Calculated properties

crystal, symmetry, system, method, remark, result
rhombohedral CoCrO₃, #148, temperature: 300, Boltzmann equation in r2SCAN, without scattering by spins, "lattice thermal conductivity (κxx + κyy + κzz)/3 at room temperature (r2SCAN, BTE) 58.03 W m⁻¹ K⁻¹; r2SCAN phonon thermal conductivity κph in the direction of poorest heat conduction at room temperature 55.0 W m⁻¹ K⁻¹; κL anisotropy (max/min) at room temperature from the r²SCAN phonon BTE 1.17"
tetragonal TaBeB(112), #119, -, r2SCAN, -, WF 4.60 eV
hexagonal Nb₄C₃S, #194, -, r2SCAN, -, bulk modulus K 255 GPa
antifluorite lithium sulfide, #225, "temperature: 300, grain: 20, mass of: S, mass: 16.0", "Boltzmann equation in the hybrid HSE06, with S's mass set to 16", -, "orientationally averaged lattice thermal conductivity κ_lat with boundary scattering in 20 nm grains and a modified mass for one element (HSE06-BTE, T = 300 K) 7.86 W m⁻¹ K⁻¹"